{"compound": "VS", "space_group": "Pnma", "method": "SCAN", "reflectance at 589 nm [%]": 51.78, "refractive index at 589 nm": 3.201, "589 nm extinction coefficient": 2.985, "refractive index at 193 nm": 2.300, "193 nm extinction coefficient": 1.774}
{"compound": "Pb2BaBN3", "space_group": "P4/mmm", "method": "DFT (r2SCAN)", "reflectance at 589 nm [%]": 33.47, "refractive index at 589 nm": 3.474, "589 nm extinction coefficient": 0.933, "refractive index at 193 nm": 1.328, "193 nm extinction coefficient": 1.425}